Al2NP (space group P3m1, trigonal), (11-20)-oriented surface, 15.7 Å thin film | GGA-PBEsol | E_vac − E_CBM: 4.48 eV
In2AlAs3 (space group P3m1), (11-20) surface, 6.4 Å film | HSE | E_vac − E_CBM: 4.41 eV
MgGeBr6 (space group R3, rhombohedral), two-dimensional crystal, 1 monolayer | PBEsol+D3(BJ) | E_vac − E_CBM: 5.44 eV
BiSbSTe2 (space group R3m), sheet, 3 layers | r2SCAN+D3(BJ) (remark: doubtful) | E_vac − E_CBM: 4.30 eV
SnZnSe2 (space group R3m, rhombohedral), two-dimensional crystal, number of layers: 3 | PBE+D3(BJ) (remark: doubtful) | E_vac − E_CBM: 3.98 eV
TiSn2S4Se2 (space group Cm, monoclinic), two-dimensional crystal, 1 monolayer | rVV10 (remark: doubtful) | E_vac − E_CBM: 5.86 eV
ordered Sn0.25Si0.25Ge0.5 (space group R3m, rhombohedral), (11-20)-oriented surface, H-terminated 8.2 Å slab | PBE+D3(BJ) | E_vac − E_CBM: 3.31 eV
PdHfO3 (space group R-3, rhombohedral), (11-20)-oriented surface, 5.5 Å thin film | GGA-PBE (remark: doubtful: the cells may differ in a second way, such as a distortion that only some of them made, so their differences needn't come from the stated change) | E_vac − E_CBM: 4.87 eV
hexagonal diamond Sn, (10-10)-oriented surface, H-terminated 12.0 Å slab | GGA-PBEsol | E_vac − E_CBM: 4.21 eV
BiAs2Sb3Se4Te5, two-dimensional crystal | GGA-PBE (remark: doubtful) | E_vac − E_CBM: 4.25 eV
LiMgN, thin (101)-oriented layer, thickness ≈ 12 Å | HSE | E_vac − E_CBM: 1.75 eV
BaSrTiSnO6 (space group I-4), (100) surface, 8.5 Å film | GGA-PBEsol | E_vac − E_CBM: 3.76 eV
PbSnS2, two-dimensional crystal | GGA-PBE | E_vac − E_CBM: 3.18 eV
ZrSn2S6 (space group C2/m), sheet, 1 layer | r2SCAN+D3(BJ) | E_vac − E_CBM: 5.61 eV
Pb3SO6 (space group P21/m), sheet, 1 layer | r²SCAN | E_vac − E_CBM: 3.07 eV
Ge2N2O (space group Cmc21), (010) surface, 11.6 Å film | PBE+D3(BJ) | E_vac − E_CBM: 4.68 eV
Pb6SSe5 (space group C2/m, monoclinic), (010)-oriented surface, 13.1 Å thin film | GGA-PBE | E_vac − E_CBM: 3.79 eV
GeBi2Te4 (space group R-3m, rhombohedral), two-dimensional crystal, number of layers: 2 | LDA | E_vac − E_CBM: 4.47 eV
ordered Mg0.75Zn0.25O (space group R-3m, rhombohedral), (11-20)-oriented surface, 4.5 Å thin film | vdW-DF-C09 | E_vac − E_CBM: 3.38 eV
AlN (space group Fm-3m, cubic), (110)-oriented surface, 21.5 Å thin film | r²SCAN | E_vac − E_CBM: 3.07 eV [experiment: AlN (P63mc): electron affinity = 1.9 eV]
Zn4SSe2Te (space group P3m1), (11-20) surface, 10.0 Å film | r2SCAN+rVV10 | E_vac − E_CBM: 3.46 eV
ZrSiC2 (space group P63mc, hexagonal), (10-10)-oriented surface, 11.4 Å thin film | GGA-PBEsol | E_vac − E_CBM: 3.01 eV
Ga2NAs (space group P3m1, trigonal), (11-20)-oriented surface, 7.1 Å thin film | r2SCAN+rVV10 | E_vac − E_CBM: 4.34 eV
Sb2Se2Te (space group R3m, rhombohedral), two-dimensional crystal, number of layers: 3 | HSE06@PBE (remark: doubtful) | E_vac − E_CBM: 4.11 eV
GeS2 (space group P42/nmc), sheet, 3 layers | HSE06@PBE | E_vac − E_CBM: 4.08 eV
Te-I, (0001)-oriented surface, 6.0 Å thin film | HSE | E_vac − E_CBM: 4.79 eV [experiment: Te (P3121): electron affinity = 4.6 eV]
SnGe2S3 (space group P3m1), (11-20) surface, 5.8 Å film | HSE | E_vac − E_CBM: 3.81 eV
3R-MoS2 (space group R3m, rhombohedral), two-dimensional crystal, 1 monolayer | HSE06@PBE | E_vac − E_CBM: 3.73 eV [experiment: MoS2 (P63/mmc): electron affinity = 4 eV]
InBr3, two-dimensional crystal | GGA-PBEsol | E_vac − E_CBM: 4.23 eV
LiAlO2 (space group P41212, tetragonal), (001)-oriented surface, 4.7 Å thin film | GGA-PBEsol | E_vac − E_CBM: 2.59 eV
ordered In0.8Al0.2Sb (space group Cm, monoclinic), (010)-oriented surface, 9.1 Å thin film | GGA-PBEsol | E_vac − E_CBM: 3.91 eV
zinc-blende CdTe (space group F-43m), (110) surface, 7.0 Å film | RPBE+D3 | E_vac − E_CBM: 3.55 eV [experiment: CdTe (F-43m): electron affinity = 4.4 eV (approximate value)]